Formula, Symmetry, Theory, Average volume per atom [A^3/atom]
rhombohedral Eu₂AsCl, "R3̄m, no. 166", DFT (r2SCAN), 28.5
sulvanite-type Cu₃TaSe₄, -, DFT (r2SCAN), 22.8
tetragonal BaCu₂O₄, "I4₁/a, no. 88", r²SCAN+U, 13.3
tetragonal YCu₄Si₂, "P4₂/mnm, no. 136", DFT (r2SCAN), 14.3
orthorhombic Y₂AgS, "Cmcm, no. 63", DFT (r2SCAN), 23.1
orthorhombic YTa₂N₄, "Cmcm, no. 63", DFT (r2SCAN), 11.7
rhombohedral MgCoZr(PO₄)₃, "R3c, no. 161", r²SCAN+U, 12.6
tetragonal La₂Pt₈As, "P4/mmm, no. 123", DFT (r2SCAN), 18.3
tetragonal Ti₂MoIn, "P4/mmm, no. 123", DFT (r2SCAN), 17.4
orthorhombic InAsSe, "Pbam, no. 55", r²SCAN+rVV10, 27.0
orthorhombic V₃Zn, "Cmmm, no. 65", DFT (r2SCAN), 13.4
orthorhombic NbMnB₃, "Cmcm, no. 63", DFT (r2SCAN), 9.0